Computed values

CsGeCl$_3$ [Cmc2$_1$] / a photodiode's simulation (drift-diffusion, with HSE06's gap and AMSET on r2SCAN's bands) / PD bandwidth 18.42 GHz / product of 3 dB bandwidth and QE 18.07 GHz / saturation photocurrent per unit area 3743.8 A/cm² / QE at 430 nm 98 %
In$_2$Al$_3$BiSb$_4$ [R3m] / HSE06+D3 / theoretical E$_g$ 1.09 eV